Crystal & System & Functional & Remark & Result \\
\hline
pristine (111) facet of Cu & ordered monolayer of the carboxylic acid C12H25NO2 (R-COOH → RCOO* + ½ H2, R = 11-aminoundecyl), 3.64 molecules per nm², 1 per cell & r2SCAN+rVV10 on rev-vdW-DF2 geometries & not checked against measurements & reaction energy per molecule (from the uncoated surface and the gas, negative if favourable) -1.77 eV; work function of the uncoated surface 4.95 eV \\
bare monoclinic HfO2(-111) & ordered monolayer of the carboxylic acid C5H10O2 (R-COOH → RCOO* + H*, R = butyl, H* on a surface anion), 2.29 molecules per nm², 1 per cell & r2SCAN+rVV10 on rev-vdW-DF2 geometries & not checked against measurements & reaction energy per molecule (from the uncoated surface and the gas, negative if favourable) -3.22 eV \\
OH-terminated α-cristobalite SiO2(101) (single silanols, 4.9 nm⁻²) & ordered monolayer of the silanetriol C2H8O3Si (O-H* + R-Si(OH)3 → O-Si(OH)2R* + H2O, R = ethyl), 2.45 molecules per nm², 1 per cell & rev-vdW-DF2 & not checked against measurements; the silanes aren't cross-linked & reaction energy per molecule (from the uncoated surface and the gas, negative if favourable) -0.93 eV; reaction energy per area (from the uncoated surface and the gas, negative if favourable) -2.3 eV/nm² \\
pristine (110) facet of Mo & ordered monolayer of the phosphonic acid C4H11O3P (R-PO(OH)2 → RPO3H* + ½ H2, R = butyl), 4.09 molecules per nm², 2 per cell & optB88-vdW on rev-vdW-DF2 geometries & not checked against measurements & reaction energy per molecule (from the uncoated surface and the gas, negative if favourable) -3.20 eV \\
unfunctionalized Cu2O(111) & ordered monolayer of the phosphonic acid C11H25O4P (R-PO(OH)2 → RPO3H* + H*, R = 11-hydroxyundecyl, H* on a surface anion), 4.84 molecules per nm², 3 per cell & r2SCAN+rVV10 on rev-vdW-DF2 geometries & not checked against measurements; a non-stoichiometric surface may be more stable; not every molecule is bonded to the surface; protons moved, so the layer isn't quite the equation's product; includes a rearrangement of the surface & reaction energy per molecule (from the uncoated surface and the gas, negative if favourable) -3.09 eV \\
bare α-Al2O3(0001) & ordered monolayer of the phosphonic acid C8H19O3P (R-PO(OH)2 → RPO3H* + H*, R = octyl, H* on a surface anion), 2.56 molecules per nm², 1 per cell & BEEF-vdW on rev-vdW-DF2 geometries & not checked against measurements; protons moved, so the layer isn't quite the equation's product; includes a rearrangement of the surface & reaction energy per molecule (from the uncoated surface and the gas, negative if favourable) -4.48 eV \\
anatase-type TiO2 with a clean exposed (101) plane & ordered monolayer of the carboxylic acid C7H6O2 (R-COOH → RCOO* + H*, R = phenyl, H* on a surface anion), 3.45 molecules per nm², 2 per cell & optB88-vdW on rev-vdW-DF2 geometries & not checked against measurements & reaction energy per molecule (from the uncoated surface and the gas, negative if favourable) -1.81 eV \\
Si(111), with one H on each top Si atom & ordered monolayer of the alkene C14H28 (Si-H* + R-CH=CH2 → Si-CH2CH2R*, R = dodecyl), 3.13 molecules per nm², 2 per cell & optB88-vdW on rev-vdW-DF2 geometries & not checked against measurements & reaction energy per molecule (from the uncoated surface and the gas, negative if favourable) -2.68 eV \\
pristine (111) facet of Rh & ordered monolayer of the thiol C8H18S (R-SH → RS* + ½ H2, R = octyl), 4.02 molecules per nm², 1 per cell & optB88-vdW on rev-vdW-DF2 geometries & not checked against measurements & reaction energy per molecule (from the uncoated surface and the gas, negative if favourable) -2.83 eV \\
pristine (111) facet of Au & ordered monolayer of the thiol C7H8S (R-SH → RS* + ½ H2, R = benzyl), 3.92 molecules per nm², 2 per cell & optB88-vdW on rev-vdW-DF2 geometries & not checked against measurements; without the metal adatoms that real thiolates bind; without the herringbone reconstruction & reaction energy per molecule (from the uncoated surface and the gas, negative if favourable) -1.04 eV \\
pristine (110) facet of W & ordered monolayer of the sulfonic acid C6H6O3S (R-SO3H → RSO3* + ½ H2, R = phenyl), 4.04 molecules per nm², 2 per cell & optB88-vdW on rev-vdW-DF2 geometries & not checked against measurements & reaction energy per molecule (from the uncoated surface and the gas, negative if favourable) -2.99 eV \\
pristine (0001) facet of Ru & ordered monolayer of the alcohol C4H10O (R-OH → RO* + ½ H2, R = butyl), 4.54 molecules per nm², 2 per cell & r2SCAN+rVV10 on rev-vdW-DF2 geometries & not checked against measurements & reaction energy per molecule (from the uncoated surface and the gas, negative if favourable) -1.11 eV; work function of the uncoated surface 5.16 eV \\
unfunctionalized TiN(100) & ordered monolayer of the phosphonic acid C8H19O3P (R-PO(OH)2 → RPO3* + H2, R = octyl), 3.74 molecules per nm², 1 per cell & BEEF-vdW on rev-vdW-DF2 geometries & not checked against measurements & reaction energy per molecule (from the uncoated surface and the gas, negative if favourable) -2.83 eV; work function of the uncoated surface 3.15 eV \\
(0001)-oriented β-Si3N4 functionalized with OH (6.0 nm⁻²) and NH (6.0 nm⁻²) & ordered monolayer of the silanetriol C10H7F17O3Si (O-H* + R-Si(OH)3 → O-Si(OH)2R* + H2O, R = 1H,1H,2H,2H-perfluorodecyl), 2 molecules per nm², 1 per cell & optB88-vdW on rev-vdW-DF2 geometries & not checked against measurements; the silanes aren't cross-linked & reaction energy per molecule (from the uncoated surface and the gas, negative if favourable) -1.75 eV \\
4H-SiC(0001), with one OH on each top Si atom & ordered monolayer of the silanetriol C18H40O3Si (O-H* + R-Si(OH)3 → O-Si(OH)2R* + H2O, R = octadecyl), 4.88 molecules per nm², 2 per cell & BEEF-vdW on rev-vdW-DF2 geometries & not checked against measurements; on the hexagonally stacked one of this polytype's two terraces; the silanes aren't cross-linked & reaction energy per molecule (from the uncoated surface and the gas, negative if favourable) -0.34 eV \\
WO3(001) (monoclinic, clean surface) & ordered monolayer of the sulfonic acid C18H38O3S (R-SO3H → RSO3* + H*, R = octadecyl, H* on a surface anion), 1.84 molecules per nm², 1 per cell & optB88-vdW on rev-vdW-DF2 geometries & not checked against measurements; protons moved, so the layer isn't quite the equation's product & reaction energy per molecule (from the uncoated surface and the gas, negative if favourable) -3.29 eV \\